Simulation summary

monoclinic ZrO2, space group P21/c, with Ce substituted on 6.25% of the cation sublattice, clamped to the polar phase's (001) plane at +2% biaxial strain, in its own lowest orientation, one quasi-random Zr30Ce2O64 cell / HSE06 on r2SCAN+rVV10 geometries (remark: not checked against measurements) / highest occupied level relative to that of the polar Pca2_1 film, aligned at the anions 0.02 eV / ΔE_CBM vs polar Pca21 film (anion alignment) 0.26 eV
antipolar o-ZrO2 (Pbca) with 6.25% Er cation substitution compensated by 1.56% vacancies on the O sublattice, clamped to the polar phase's (001) plane at 0% biaxial strain, in its own lowest orientation, one quasi-random Zr30Er2O63 cell / HSE06 on r2SCAN+rVV10 geometries (remark: not checked against measurements; 4f levels left out) / highest occupied level relative to that of the polar Pca2_1 film, aligned at the anions -0.11 eV / ΔE_CBM vs polar Pca21 film (anion alignment) -0.03 eV
antipolar o-Hf0.5Zr0.5O2 (Pbca) with 3.12% Ba cation substitution compensated by 1.56% vacancies on the O sublattice, clamped to the polar phase's (001) plane at -3% biaxial strain, in its own lowest orientation, one quasi-random Zr16Hf15BaO63 cell / HSE06 on r2SCAN+rVV10 geometries (remark: not checked against measurements) / highest occupied level relative to that of the polar Pca2_1 film, aligned at the anions -0.23 eV / ΔE_CBM vs polar Pca21 film (anion alignment) -0.16 eV
ZrO2:Ga (6.25 cat%) in the monoclinic P21/c phase with compensating V_O on 1.56% of sites, clamped to the polar phase's (001) plane at +2% biaxial strain, in its own lowest orientation, one quasi-random Zr30Ga2O63 cell / HSE06 on r2SCAN+rVV10 geometries (remark: not checked against measurements) / highest occupied level relative to that of the polar Pca2_1 film, aligned at the anions 0.04 eV / ΔE_CBM vs polar Pca21 film (anion alignment) 0.27 eV
tetragonal (P42/nmc) Hf0.5Zr0.5O2 with Zn on 3.12% of the cation sites and compensating vacancies on 1.56% of the O sites, clamped to the polar phase's (111) plane at -2% biaxial strain, in its own lowest orientation, one quasi-random Zr16Hf15ZnO63 cell / HSE06 on r2SCAN+rVV10 geometries (remark: not checked against measurements; the tetragonal cell is distorted, and is tetragonal only on average) / highest occupied level relative to that of the polar Pca2_1 film, aligned at the anions -0.11 eV / ΔE_CBM vs polar Pca21 film (anion alignment) 0.28 eV
titanium-doped o-Hf0.5Zr0.5O2 (Pbcn), dopant content 12.5% of cation sites, clamped to the polar phase's (001) plane at 0% biaxial strain, in its own lowest orientation, one quasi-random Hf14Zr14Ti4O64 cell / HSE06 on r2SCAN+rVV10 geometries (remark: not checked against measurements) / highest occupied level relative to that of the polar Pca2_1 film, aligned at the anions -0.31 eV / ΔE_CBM vs polar Pca21 film (anion alignment) 0.01 eV
P42/nmc-phase Hf0.5Zr0.5O2 whose cation sites are 12.5% Gd and whose O sites are 3.12% vacant, the vacancies compensating the dopant, clamped to the polar phase's (111) plane at -2% biaxial strain, in its own lowest orientation, one quasi-random Hf14Zr14Gd4O62 cell / HSE06 on r2SCAN+rVV10 geometries (remark: not checked against measurements; the tetragonal cell is distorted, and is tetragonal only on average; nearer to cubic than to tetragonal; 4f levels left out) / highest occupied level relative to that of the polar Pca2_1 film, aligned at the anions -0.04 eV / ΔE_CBM vs polar Pca21 film (anion alignment) 0.27 eV
HfO2:Mg (6.25 cat%) in the monoclinic P21/c phase with compensating V_O on 3.12% of sites, clamped to the polar phase's (001) plane at -2% biaxial strain, in its own lowest orientation, one quasi-random Hf30Mg2O62 cell / HSE06 on r2SCAN+rVV10 geometries (remark: not checked against measurements) / highest occupied level relative to that of the polar Pca2_1 film, aligned at the anions -0.12 eV / ΔE_CBM vs polar Pca21 film (anion alignment) -0.13 eV